Ti4Co7Ni in P2/m, at 20 gigapascals by optB86b-vdW => density of states within about 0.4 eV of the Fermi level 1.273 states/eV per atom
Ta2V2Si4Sb3P in I4mm by HISS => density of states within about 0.4 eV of the Fermi level 0.139 states/eV per atom, energy of mixing from TaVSi2Sb2 and TaVSi2P2 in the P4mm structure 78.48 meV/atom
Mg2RhIn3 in R-3m by DFT-LDA => density of states within about 0.4 eV of the Fermi level 0.393 states/eV per atom
FeIr3 in P4/mmm by AM05 => density of states within about 0.4 eV of the Fermi level 1.101 states/eV per atom, largest spin moment on one atom 2.267 μB